Computed values

- rhombohedral AlF3, La dopant on an Al site: HSE06 nearest-neighbour La–F distance, charge state +2 2.21 Å, off-centre displacement of the La atom at charge +2 0.63 Å, nearest-neighbour La–F distance, charge state +1 2.22 Å, off-centre displacement of the La atom at charge +1 0.33 Å, nearest-neighbour La–F distance, charge state 0 2.21 Å, off-centre displacement of the La atom at charge 0 0.25 Å
- amorphous Ga-Zn oxide (Ga:Zn = 1:1), Zn atom (bonded to 4 O; 3.46 Å from the defect) at interstitial H (charge -1; as a hydroxyl; nearest metals Ga at 2.4 Å, Zn at 2.4 Å, Zn at 2.7 Å, Zn at 3.1 Å and Zn at 3.2 Å): HSE06 on r2SCAN geometries (remark: such values missed their lab check; a learned potential made the glass; metals trap two of the electrons, and in HSE06 such forms are almost never as stable as charge +1; includes a lasting rearrangement of the glass) ⁶⁷Zn quadrupole coupling C_Q (eQV_zz/h) 28.4 MHz
- a-GaZnO (Ga:Zn = 1:2), 10 O atoms (those within 4 Å of the defect) at an O vacancy (charge 0; the missing O was bonded to 1 Ga and 3 Zn; nearest metals Zn at 1.5 Å, Ga at 1.7 Å, Zn at 2.0 Å, Zn at 3.1 Å and Zn at 3.2 Å): r²SCAN (remark: not checked against measurements; a learned potential made the glass) average defect-induced change in the initial-state O 1s binding energy of the same atoms -0.14 eV
- amorphous SiO2 film on a β-Ga2O3(010) substrate, O atom (bonded to 3 Ga at 1.83 to 1.93 Å; 5.3 Å into the β-Ga2O3 from the interface) in a stack: HSE06 (remark: one small model of the interface) O IAO charge (ground state) -0.76 e
- amorphous Si3N4 with surface densities of 4.3 NH2 and 4.3 NH per nm², reaction N-H* + Ru(EtCp)(dmpd) → N-Ru(dmpd)* + EtCpH (Ru(EtCp)(dmpd) = (2,4-dimethylpentadienyl)(ethylcyclopentadienyl)ruthenium) at a full inhibitor layer of acetylacetone (enol) (bound by Hacac + NH2* → C5H7O2* + NH3; 3.4 per nm²), less one molecule per cell,, slab cell with a surface area of 1.16 nm²: HSE06-D3(BJ)//r2SCAN+rVV10 (remark: not checked against measurements; a spectator ligand has slipped on or left its metal; crowded by its periodic images; its edge-sharing tetrahedra may be unusually reactive; one patch of a glass that a learned potential made; the slab has a lower form) ΔE‡ (from the adsorbed state) 3.77 eV
- CH3NC(CH3)NCH adsorbed on Ru(0001): RPBE//rev-vdW-DF2 (remark: the same calculation in rev-vdW-DF2 missed its lab check) ΔE_f (vs. CH4(g), NH3(g), H2(g)) 5.40 eV
- H2O on GaAs(110) where each outermost Ga holds one OH and each outermost As holds one H, coverage 0.74 per nm², reacted: split into OH2 (with H from the surface, unbound) and H (on O), 1 O-H bond opened: r2SCAN+rVV10 (remark: not checked against measurements; the surface is metastable, as it has a lower form; other products may be lower) E_ads for reactive adsorption from the gas phase (negative if exothermic) -1.12 eV
- C15 NaAu2, r2SCAN-relaxed structure: r2SCAN with spin–orbit coupling + Boltzmann transport with a constant mean free path (remark: the same calculation in r2SCAN missed its lab check) effective carrier density derived from the magnitude of the averaged Hall coefficient at 295 K 3.75 ×10²² cm⁻³, carrier Hall mobility normalised to a mean free path of 1 nm at 295 K 1.04 cm2/V·s
- the gas-phase reaction Zn(mmp)2 → Zn(mmp) + mmp, mmp: 1-methoxy-2-methyl-2-propoxo: r2SCAN-D4//PBE0-D3(BJ) (remark: not checked against measurements) bond-breaking enthalpy at 298 K 371.4 kJ mol⁻¹
- H-decorated O vacancy near the interface of amorphous SiO2 on amorphous InGaZnO4 (interface model 2), 5.7 Å into the a-SiO2 from interface 2: r²SCAN (remark: one site in one model; the passivant doesn't stay bonded at the defect; its depth differs with its charge; not checked against measurements) hydrogen binding energy (positive when bound, relative to the free atom) for E_F at the top of the valence band of amorphous InGaZnO4 4.03 eV, energy gain on capture of a free H atom (positive if bound), Fermi level at the centre of the a-InGaZnO4 gap 3.27 eV
- a 6-atom Rh cluster on hydroxylated α-Al2O3(0001), with 15.3 bridging OH per nm², unreacted with the surface: GGA-PBEsol (remark: the same calculation in r2SCAN+rVV10 missed its lab check; the flat form isn't level) energy of the heaped or upright form less the flat-lying form -2.74 eV
- the reaction MoH2Cp2* → MoHCp2* + H* on Mo(110) precovered with 4.6 NH per nm², 1.75 nm² cell: RPBE//rev-vdW-DF2 (remark: the clean surface's value is doubtful) TS energy shift, covered minus clean surface, gas-referenced 0.76 eV
- the aqueous equilibrium [WOF4(H2O)] + HF ⇌ [WF5(OH)] + H2O: ωB97M-V/SMD//B3LYP-D4 with no outer waters (remark: not checked against measurements, and ωB97M-V/SMD's mean absolute error on binding constants is 8.1 log units) decimal logarithm of the equilibrium constant K at 25 °C -9.4, standard Gibbs energy of reaction (Δ_rG°) at 25 °C 53.9 kJ mol⁻¹
- Ge (Fd-3m), hexagonal stacking inclusion, four layers thick, on (111), both interfaces combined: LDA on r2SCAN geometries (remark: not checked against measurements) fault energy per unit area 151 mJ/m²
- dissociation of surface-bound cyclo[C(CH2CH3)CH2CH2CH2CH] into cyclo[C(CH2CH3)CH2CH2CHCH]* and H* on RuAl(100) terminated by Al: harmonic transition-state theory on rev-vdW-DF2 (remark: this method missed its lab check on barriers) log10 of the forward rate coefficient in s⁻¹ at 200 °C 4.8, log10 of the forward rate coefficient in s⁻¹ at 300 °C 6.2, log10 of the forward rate coefficient in s⁻¹ at 400 °C 7.3, log10(k_rev/s⁻¹) at 300 °C, per site at unit coverages 6.1, log10 of the probability of reaction per surface impingement from the gas at 300 °C -3.2
- gas-phase reaction Zr(NMe2)3(NiPr2) → Zr(NHiPr)(NMe2)3 + propene: ωB97M-V//PBE0-D3(BJ) (remark: not checked against measurements) ΔH‡_298K for a single step 275.9 kJ mol⁻¹, Gibbs free energy of activation at 298 K and 1 bar (one step) 279 kJ mol⁻¹, Gibbs free energy of activation at 500 K and 1 bar (one step) 281 kJ mol⁻¹, Gibbs free energy of activation at 700 K and 1 bar (one step) 282 kJ mol⁻¹
- P substituting for Sc at the coincidence interface of Al3Sc(111) with two sheets of graphene, 0.87 nm² per solute atom, 3:16 coincidence of surface unit cells, 30° in-plane rotation, strain in graphene of 1.8% and 1.8%: r2SCAN+rVV10 (remark: the same calculation in r2SCAN missed its lab check; an idealized interface, with no sites tried inside the graphene) Rice-Wang strengthening energy per solute atom (positive = strengthening, negative = embrittling), solute remaining on the Al3Sc surface -0.16 eV, solute-induced change in the work of separation per unit area, with the solute left on the Al3Sc fracture surface -0.03 J/m2
- transition state for formation of W(SiHCl2)Cl4 and HCl from WCl5 and SiH2Cl2 by homogeneous vapor-phase silylation, on the doublet potential energy surface: ωB97X-D3(BJ) imag. freq. (abs. value) 897 cm⁻¹, length of the extra tungsten-hydrogen bond connecting the two reaction partners 1.93 Å, Mayer bond order of the extra tungsten–hydrogen bond connecting the two reactant fragments 0.24, length of the extra chlorine-silicon bond connecting the two reaction partners 2.86 Å, Mayer bond order of the extra chlorine–silicon bond connecting the two reactant fragments 0.14, Hirshfeld fragment charge (first reactant) 0.01 e
- reaction Co(acac)3* → Co(acac)2* + acac* on Al/Co-terminated CoAl(110), acac: acetylacetonate: harmonic transition-state theory on optB88-vdW//rev-vdW-DF2 (remark: the same calculation in rev-vdW-DF2 missed its lab check on barriers; DFT didn't follow the whole path) log10 of the forward rate coefficient in s⁻¹ at 200 °C 10.6, log10 of the forward rate coefficient in s⁻¹ at 300 °C 11.1, log10 of the forward rate coefficient in s⁻¹ at 400 °C 11.5, log10(k_rev/s⁻¹) at 300 °C, per site at unit coverages 0.8, log10 of the probability of reaction per surface impingement from the gas at 300 °C 0.0
- gaseous SnPhCl3⁻, doublet, anion of: trichloro(phenyl)tin: ωB97X-D3(BJ) zero-point energy E_ZP 2.551 eV
- unsupported 2-cation-layer (111) slab cleaved from ferroelectric o-ZrO2 (Pca21), P along [001], double-sided H2O adsorption (4 per face) with 1 H⁺ removed at P+ and re-adsorbed at P−, all per 46 Å² cell: LDA on r2SCAN+rVV10 geometries (remark: not checked against measurements; some molecules are loosely bound and turn easily; sensitive to the arrangement of H) vacuum level (VL) offset of the +P face with respect to the −P face 0.63 eV
- S atom occupying one Sc site at a Σ11 (113)/[1-10] symmetric tilt grain boundary in Cu3Au-type Al3Sc, solute concentration at the boundary of 1 atom/1.11 nm²: GGA-PBEsol (remark: not checked against measurements) Rice-Wang change in cleavage work per impurity atom (negative when embrittling), impurity at its minimum-energy site on either cleaved surface -1.77 eV
- gas-phase reaction NbF4Br → NbF4 + Br: CCSD(T)//PBE0-D3(BJ) (remark: not checked against measurements) bond-breaking enthalpy at 298 K 283.0 kJ mol⁻¹
- amorphous InGaZnO4 with a surface OH density of 6.9 nm⁻², Hf atom (bonded to 3 N and 5 C, and to O of the surface) of intact adsorbed HfCp(NMe2)3, coverage 0.86 × 10¹⁴ cm⁻²: r2SCAN+rVV10 (remark: one small patch, and a learned potential made the glass; the surface is metastable, as it has a lower form) length of the shortest hafnium–nitrogen bond 2.06 Å, longest Hf–N bond length 2.31 Å, length of the shortest hafnium–carbon bond 2.53 Å, longest Hf–C bond length 2.54 Å, Hf(adsorbate)-O(surface) bond distance 2.13 Å, perpendicular height above the outermost heavy atom of the adsorbate-free substrate 1.3 Å